Computed values

initially unpassivated iridium (111) surface with hydrogen adsorbed to an areal density of 3.9 atoms/nm² (surface unit cell of 0.76 nm²) was studied in r2SCAN+rVV10 (remark: from a provisional projection), where its average H–Ir ICOHP of added H bonded to 1 Ir equals -3.76 eV and its mean ICOBI per H–Ir bond, added H with 1 Ir neighbors equals 0.63.